Cu3Cs5I2Cl6 (No. 63)
functional: r2SCAN+rVV10 shifted to the HSE06 gap
refractive index na at 589 nm: 1.82
index of refraction for b-polarized light (589 nm): 1.85
c-axis refractive index at 589 nm: 1.85

glaserite-type Ru2NaRb3O8
functional: r2SCAN meta-GGA
B/G: 1.75
vl: 3.60 km s⁻¹
transverse sound velocity: 2.05 km s⁻¹
mean sound velocity vm: 2.28 km s⁻¹
T_Debye: 259 K
amorphous limit of the lattice thermal conductivity: 0.62 W/m·K

SrBaGe2 (No. 26)
functional: r2SCAN meta-GGA
Fermi-level DOS projected onto Ba 5d orbitals (per eV per Ba atom): 0.32
Fermi-level DOS projected onto Sr 4d orbitals (per eV per Sr atom): 0.25
Fermi-level DOS projected onto Ge 4s orbitals (per eV per Ge atom): 0.018
Fermi-level DOS projected onto Ge 4p orbitals (per eV per Ge atom): 0.13

InAg2Ca2 (No. 127)
functional: r2SCAN meta-GGA
L*: 84
colour parameter a*: -7
b*: 5
C*: 9